Simulation summary

tetragonal Y<sub>2</sub>Pt<sub>5</sub>Cu<sub>2</sub>Au (P4/mbm, tetragonal)
functional: r²SCAN
D(E<sub>F</sub>): 0.41 per eV per atom

tetragonal Zr<sub>4</sub>Pt<sub>2</sub>O (I4/mmm, tetragonal)
functional: r²SCAN
N(E<sub>F</sub>) with SOC: 0.36 per eV per atom
spin-orbit-corrected cohesive energy E<sub>coh</sub>: 6.53 eV/atom